Simulation summary

Compound	System	Functional	Remark	net charge on Zn from ground-state IAO population analysis [e]
Al₂O₃ on InGa₃Zn₂O₈ (both amorphous)	Zn atom (bonded to 4 O at 1.88 to 2.02 Å; 5.1 Å into the amorphous InGa3Zn2O8 from the interface) in a stack	HSE06	one small model of the interface	1.51